Calculated properties

Within GGA-PBEsol, ZrSiO₄ [#141] (remark: doubtful) is found to have a conduction-band effective mass of 8.09 m0. A neutral P vacancy (next to 6 Ru and 3 Zr) in ZrRuP [P31m] (27-atom cell, from the pure elements) was studied in r²SCAN, where its ΔEf equals 2.16 eV. Within r²SCAN, Ni2Al5 [I4/mmm] is found to have a N(E) within ~0.4 eV of EF of 0.323 states/eV per atom. Within HSE06@PBE, an atomically thin sheet of ordered H₂Cd₀.₅Zn₀.₅O₂ [#10] (number of layers: 1) is found to have an EA of 1.56 eV. ordered Mg₀.₅Zn₀.₅H₂O₂ [#10] was studied in PBE+D3 (remark: doubtful: it includes the strain energy of another functional's geometry), where its formation energy equals -1.49 eV per atom. Ti₂NbAl₃ [#164] was studied in GGA-PBEsol, where its formation energy equals -0.28 eV per atom. Magnesium replacing sodium (MgNa) (6-fold site) in Na₂FeO₄ [#63] (doped with 8.33% magnesium) was studied in HSE, where its calculated widest band gap in the vicinity of the Fermi level equals 1.799 eV, its calculated gap between the highest occupied and lowest unoccupied levels equals 0.053 eV, its M_tot per cell equals 11 Bohr magnetons and its highest spin moment of any atom equals 1.489 Bohr magnetons. Within AM05, the (100) facet of MgO [#136] (d_slab = 11.1 Å) is found to have an EA of 2.21 eV. Experiment gives MgO (Fm-3m) an electron affinity of 1.2 eV.